Calculated properties

Compound  Symmetry  Method  Result  measured
wurtzite AlN  P63mc, hexagonal  PBEsol  electronic contribution to the dielectric constant 4.57  electronic permittivity 4.6
monoclinic Cu2GeS3  Cc  AM05  longitudinal wave velocity vl 5.37 km s⁻¹; transverse sound velocity 2.84 km s⁻¹; Debye temperature θD 357 K  longitudinal speed of sound 5.66 km/s (298 K, ultrasonic), Debye temperature 254 K (300 K)
cubic TiBr4  -  r2SCAN0  computed bandgap 5.0 eV  -
chalcopyrite LiInTe2  I-42d  HSEsol  cell length a 6.407 Å; c 12.522 Å  a = 6.419, c = 12.486 Å (tetragonal)